First-principles data

formula; symmetry; case; functional; remark; result
an isolated pair of neutral F and Si atoms; -; lowest electronic state found; scalar-relativistic r2SCAN; -; HOMO level at 1.4 Å separation -3.76 eV
In2O3 in the amorphous state; -; "O atom (bonded to 3 In; 3.05 Å from the defect) at an O vacancy (charge +2; the missing O was bonded to 3 In; nearest metals In at 2.5 Å, In at 2.9 Å, In at 3.2 Å, In at 3.6 Å and In at 3.8 Å)"; DFT (r2SCAN); "such values missed their lab check; a learned potential made the glass; includes a lasting rearrangement of the glass"; "C_Q(¹⁷O) 3.65 MHz; quadrupolar asymmetry 0.52"
quartz (O2Si); P3221, No. 154; substitutional As on the Si site (AsSi), charge +1; DFT (r2SCAN); "such values missed their lab check; the frozen core may make Si's shifts 10 to 20% too large"; average change in silicon 2p binding energy from its perfect-crystal value for 4 atoms 3.1 Å from the defect center (initial-state approximation) 1.26 eV
amorphous Al2O3 with 7.2 OH per nm²; -; "reaction O-[C3H9Si]* + Mo(MeCp)(CO)2(NO) → O-Mo(CO)2(NO)* + [C3H9Si]MeCp (Mo(MeCp)(CO)2(NO) = dicarbonyl(methylcyclopentadienyl)(nitrosyl)molybdenum) at a full inhibitor layer of (dimethylamino)trimethylsilane (bound by SiMe3(NMe2) + H* → SiC3H9* + C2H7N; 2.7 per nm²), 1.11 nm² cell, gas at 10 Pa"; transition-state theory on optB88-vdW//r2SCAN+rVV10; "not checked against measurements; one patch of a glass that a learned potential made; the slab has a lower form; with estimated vibrations"; log10 of the surface reaction rate constant relative to the adsorbed state, k in s⁻¹, T = 250 °C -20.1